Calculated properties

Compound  System  Theory  Remark  Result
bare bixbyite In2O3(111)  C atom (bonded to 3 H and C; C-C 1.52 Å) of intact adsorbed iPrOH, coverage 0.56 per nm²  PBEsol ΔSCF on r2SCAN+rVV10 geometries  not checked against measurements  core-level C 1s binding-energy shift (relative to C bonded to 3 H and C in gaseous iPrOH, 1.52 Å from its heavy neighbour) -0.63 eV
loss of one H atom from adsorbed HCOOH to the Rh(111) surface, leaving HCOO* and H*, at a PF₃ precoverage of 3.0 per nm²  lateral cell area: 1.01 nm²  harmonic transition-state theory on r2SCAN+rVV10//rev-vdW-DF2  the same calculation in rev-vdW-DF2 missed its lab check on clean surfaces' barriers; any barrier to entering the layer is left out; the slab's lower magnetic state isn't used  log10 of the reactive sticking coefficient at 300 °C, neglecting site blocking by the layer 0.0
cubic yttrium oxide  Si substituting for Y (Si_Y), 6-fold O-coordinated Y site, mean distance 2.28 Å, total magnetic moment 0 μB for q = -1 and 1 μB for q = -2, metastable configuration for q = -2  HSE06 + one-dimensional multiphonon theory  it has rearranged away from the named sites; from an extrapolated curve; such values missed their lab check badly, and real capture can be far faster  direct nonradiative multiphonon electron capture cross section at T = 300 K, initial charge state -1 4.8e-20 cm²; direct nonradiative multiphonon electron capture cross section at T = 150 K, initial charge state -1 1.5e-23 cm²; direct nonradiative multiphonon electron capture cross section at T = 450 K, initial charge state -1 1.4e-18 cm²; direct multiphonon electron capture coefficient at 300 K for the defect in charge state -1 7.8e-13 cm³/s; Eσ for electron capture near 300 K, initial charge state q = -1 0.25 eV
elementary step SiH₂Cl₂* → SiHCl₂* + H* on the Si termination of Mo₃Si(110) at 8.9 nm⁻² Cl precoverage  lateral cell area: 1.35 nm²  optB88-vdW//rev-vdW-DF2  the same calculation in rev-vdW-DF2 missed its lab check on clean surfaces' barriers; the barrier may be too low, as DFT didn't follow the whole path  ETS − E(gas-phase reactant) 1.69 eV